DFT results

## the reaction SiH2Cl2* → SiHCl2* + H* on Ni/Si-terminated NiSi(111) precovered with 6.9 Cl per nm², 1.16 nm² cell
rev-vdW-DF2 results
remark: this method missed its lab check on clean surfaces' barriers
activation barrier from the adsorbed reactant: 0.71 eV
energy of the transition state relative to the gas-phase reactant: 0.34 eV

## reaction Ni(CH2CHCH2)(Cp)* → Ni(CH2CHCH)(Cp)* + H* on Al/Ni-terminated NiAl(110) precovered with 10.7 H per nm², slab cell with a surface area of 0.94 nm²
optB88-vdW//rev-vdW-DF2 results
remark: the same calculation in rev-vdW-DF2 missed its lab check on clean surfaces' barriers; the barrier may be too high, as the path starts above the reactants' lowest state
activation barrier from the adsorbed reactant: 1.30 eV
energy of the transition state relative to the gas-phase reactant: 0.63 eV
energy of the transition state less that on the clean surface, both relative to the gas: 0.26 eV